Calculated properties

* bare Co(0001) surface, surface Co atom (bonded to 9 Co, and to N of the adsorbate; 0.2 Å above the adsorbate-free surface's top heavy atom; one of 2 alike) beside intact adsorbed N2O, adsorption density 1.19 nm⁻²: PBEsol ΔSCF on r²SCAN+rVV10 geometries (remark: at best metastable, as a reacted form is lower; about the mean of a spin-split line) Co 2p3/2 CLS relative to the substrate component -0.12 eV
* bare monoclinic HfO2(-111), Co atom (in C12H10Co2O6; bonded to 6 C and Co) of reacted dicobalt hexacarbonyl tert-butylacetylene (rearranged), coverage 0.76 per nm²: HSE06 ΔSCF on r²SCAN+rVV10 geometries (remark: not checked against measurements; other products may be lower; less sure, as electrons probably drifted into a level that the hole pulls down; less sure for a transition metal in a compound) core-level Co 2p3/2 binding-energy shift (relative to Co bonded to 5 C and Co in gaseous CCTBA) -0.13 eV